DFT results

Task: estimate the PBEsol on rescaled r2SCAN geometries result for interstitial S (Sᵢ) in Ni₃Al (space group Pm3̄m) (lowest-energy site, S coordinated by 6 Ni, relative to gas-phase S₂) (remark: not checked against measurements; run without spin, though r2SCAN would give the crystal moments).
Answer: solution energy without ZPE correction 0.01 eV and dissolution energy with r2SCAN zero-point correction 0.08 eV

Q: What does DD-PBE0 on r2SCAN geometries give for an added germanium atom in amorphous SiOₓ at x = 1.5 (charge state +2, EF at midgap, averaged over the lowest-energy site of each cell) (remark: not checked against measurements; the glass is a bond-switching model)?
A: The formation energy with μ_Ge set to the energy of an isolated Ge atom is 1.49 eV.

Q: What does optB86b-vdW on r2SCAN geometries give for Zr on Ta's site in TaN (space group P-62m) (the lowest of the inequivalent sites) (remark: not checked against measurements; may not be converged with the cell's size)?
A: The dissolution energy of Zr with elemental bulk Zr and Ta as reference states is -1.43 eV.

Q: What does PBEsol on rescaled r2SCAN geometries give for Cl trapped at a vacancy of B in TaB2 (space group P6/mmm) (Cl next to 1 B, including the vacancy's formation, Cl taken from HCl with release of H2, removed B referred to the pure element) (remark: not checked against measurements; the real crystal is probably full of vacancies, unlike this ideal one)?
A: The solution energy without ZPE correction is 9.03 eV and the dissolution energy with r2SCAN zero-point correction is 9.03 eV.